Tm(OH)3 (Pc, #7) by HSE (remark: 4f levels left out) => calculated E_g (direct) 6.53 eV
AsO2 (Pnma, #62) by r2SCANh => calculated E_g (direct) 5.74 eV, density 4.27 g/cm^3, E_compound − E_competing phases -4 meV per atom
BC4N (P3m1, #156) by r2SCANh => calculated E_g (direct) 5.31 eV, E_compound − E_competing phases 197 meV per atom
RbBa2F5 (R3m, #160) by HSE => calculated E_g (direct) 7.97 eV, density 4.42 g/cm^3, E_compound − E_competing phases 51 meV per atom